According to r2SCAN with HSE06 band edges, Li at the Zn position in ilmenite-type SnZnO3 [R-3, no. 148] (in the growth that favours it most) (remark: further charges may be stable) has a formation energy for E_F in the middle of the band gap of 1.22 eV.